InGa6P2As5 [Cm], neutral As vacancy (site 4 of 5), 42-atom cell, from the pure elements | GGA-PBEsol (remark: doubtful) | defect formation enthalpy ΔH_f 3.19 eV
OsRuTe₄ [P2/m], neutral Os interstitial, relative to the pure elements, supercell of 24 atoms | r²SCAN | defect formation enthalpy ΔH_f 3.28 eV
V₃C₂ [Cmcm], Fe replacing vanadium (4-fold site), 1/18 substitution | r²SCAN | unit-cell edge length a 2.904 Å | b lattice parameter 9.395 Å | c 7.044 Å | mean distance between the dopant and its 4 nearest neighbours 1.936 Å | volume change per atom -0.932 %
Hg₂MgTe₃ [P3m1], neutral Mg vacancy (site 1 of 2), supercell of 48 atoms | GGA-PBEsol (remark: doubtful) | net magnetic moment of the simulation cell (spin only) 0.390 Bohr magnetons | largest local magnetic moment (spin contribution) 0.036 Bohr magnetons
Bi5SbS3Te6, Se substituting for Te (site 2 of 6) in a sheet, 1 in 12 | GGA-PBEsol (remark: doubtful) | EA 4.48 eV
Sc3CP [Cmcm], (110) surface, 6.6 Å film | optPBE-vdW | DOS within ~0.2 eV of E_F 1.035 states/eV per atom
La4Zn3Si5 [P-6m2], In substituting for Zn (site 2 of 2), 1 in 9 | r²SCAN | unit-cell edge length a 4.209 Å | c 17.60 Å | mean distance between the dopant and its 3 nearest neighbours 2.557 Å | volume change per atom 1.138 %
RhIr₂Cr [Ama2] | r²SCAN+rVV10 (remark: doubtful: it includes the strain energy of another functional's geometry) | ΔE_f -0.18 eV per atom
Sr2RhPtN [P4/mmm] | r²SCAN | DOS within ~0.4 eV of E_F 0.339 states/eV per atom
MoNb₄Ge₃ [C2/c], neutral Mo on the Ge site (next to 2 Ge and 8 Nb), supercell of 32 atoms | GGA-PBEsol | DOS within ~0.4 eV of E_F 0.575 states/eV per atom
Al₃Cu₂Rh [P4/mmm], Pb replacing Al (next to 6 Al, 4 Cu and 4 Rh), 1/12 substitution | HSE | energy of substitution 2.78 eV
Bi₄Pt₃Te₂ [P31m], (10-10) surface plane, 6.1 Å slab | r²SCAN | γ_surf 0.65 J/m^2
Ga₂RuFeIn₂ [Amm2] | PET-OMat-S (machine-learned potential) (remark: doubtful: the cell and its end members may not have kept one structure) | ΔH_mix relative to InRuGa (Cmcm) and InFeGa (Cmcm) 29.55 meV atom⁻¹
Zn₃AuSr₂ [Fmmm], neutral Sr interstitial, relative to the pure elements, supercell of 36 atoms | r²SCAN | defect formation enthalpy ΔH_f 2.51 eV
KAuSe [Cmcm], Hg substituting for Au, 1 in 8 | r²SCAN | calculated width of the largest electronic gap close to E_F 0.638 eV | calculated energy gap between occupied and unoccupied states 0.352 eV
CoRhSrO₆ [P312], neutral Rh interstitial, supercell of 27 atoms | r²SCAN | maximum displacement of a host atom from its unrelaxed position 0.335 Å
Ga2AlP3 [Cm], neutral Al vacancy (site 1 of 2), 36-atom cell, from the pure elements | r²SCAN | defect formation enthalpy ΔH_f 5.33 eV
Th2N2S [P-3m1] | GGA-PBEsol | calculated smallest valence-to-conduction band gap at the same k-point 1.601 eV
SiSbSe₃ [R-3], two-dimensional (2D) nanosheet, number of layers: 2 | r²SCAN+D3(BJ)-ATM+SOC | cleavage energy 0.24 J/m^2
Sn5Ge4Si3 [Cm], neutral Si-on-Sn antisite (next to 1 Ge, 1 Si and 2 Sn), 36-atom cell | r²SCAN+SOC | DOS within ~0.4 eV of E_F 0.101 states/eV per atom
Cd3SeTe2 [Cc], (010) surface, 6.7 Å film | SOGGA | ionization energy 5.25 eV
BaCaGeS4 [P21/m], Br substituting for S (site 1 of 3), 1 in 16 | HSE | unit-cell edge length a 6.737 Å | b lattice parameter 6.789 Å | c 8.483 Å | mean distance between the dopant and the closest atom 2.968 Å | volume change per atom 1.716 %
BaP₃ [P2₁/c], K replacing Ba, 1/8 substitution | HSE (remark: doubtful: it includes the strain energy of another functional's geometry) | energy of substitution 2.60 eV
Zn₅MgS₅Se [P3m1], Bi replacing Se, 1/4 substitution | GGA-PBEsol (remark: doubtful: the moment doesn't fit the electron count, so bands are partly filled on this k-mesh) | net magnetic moment of the simulation cell (spin only) 0.556 Bohr magnetons | largest local magnetic moment (spin contribution) 0.127 Bohr magnetons